PbFCl-type TbOCl, (100)-oriented surface, 3.9 Å film by DFT-r2SCAN -> CBM depth below vacuum 3.84 eV
CrSeBr (space group P3m1), sheet, 1 layer by r2SCAN+rVV10 (remark: doubtful) -> CBM depth below vacuum 3.99 eV
NaAlSe<sub>2</sub> (sodium aluminum selenide) (space group C2/c, #15), (010)-oriented surface, 8.8 Å film by DFT-HSE06 -> CBM depth below vacuum 2.76 eV
BaCdBiF (barium cadmium bismuth fluoride) (space group P4/nmm, #129), (100)-oriented surface, 9.3 Å film by DFT-HSE06 -> CBM depth below vacuum 2.25 eV
Hf<sub>2</sub>ZrTiSe<sub>8</sub> (hafnium zirconium titanium selenide) (space group C2/m, #12), isolated sheet, 3 layers by rev-vdW-DF2 -> CBM depth below vacuum 5.53 eV
Cs3H2F (space group I4/mmm), (100) surface, 6.5 Å film by DFT-PBEsol -> CBM depth below vacuum 1.06 eV
InSiTe<sub>3</sub> (space group P-31m, #162), isolated sheet, 3 layers by rev-vdW-DF2 -> CBM depth below vacuum 4.86 eV
CdZnS<sub>2</sub> (cadmium zinc sulfide) (space group Pmn2<sub>1</sub>, #31), (110)-oriented surface, 13.7 Å film by MS-B86bl -> CBM depth below vacuum 3.77 eV
CoTeMoO6, neutral O vacancy (1-fold site) in a sheet, 36-atom cell by DFT-PBEsol (remark: not the ground state; doubtful) -> CBM depth below vacuum 4.88 eV
Pt3TeS2Se3, sheet by DFT-r2SCAN (remark: doubtful) -> CBM depth below vacuum 4.19 eV
Sc<sub>2</sub>S<sub>2</sub>Te (space group Immm, #71), (010)-oriented surface, 5.1 Å film by DFT (LDA) -> CBM depth below vacuum 4.26 eV
CsHg<sub>2</sub>InSe<sub>4</sub> (cesium mercury indium selenide) (space group I222, #23), (001)-oriented surface, 13.8 Å film by WC -> CBM depth below vacuum 3.80 eV
Pt<sub>3</sub>TeS<sub>4</sub>Se, Te<sub>Se</sub>[0] center in a sheet, 36-atom cell by HISS (remark: doubtful) -> CBM depth below vacuum 3.69 eV
MgLa<sub>2</sub>P<sub>2</sub> (magnesium lanthanum phosphide) (space group P4/mbm, #127), (101)-oriented surface, 10.6 Å film by OFR2 -> CBM depth below vacuum 3.01 eV
CdAt<sub>2</sub> (space group R-3m, #166), isolated sheet, 2 layers by MGGAC -> CBM depth below vacuum 3.68 eV
SrIn<sub>2</sub>I<sub>4</sub> (strontium indium iodide) (space group C2/m, #12), (100)-oriented surface, 18.2 Å film by DFT-PBEsol -> CBM depth below vacuum 3.28 eV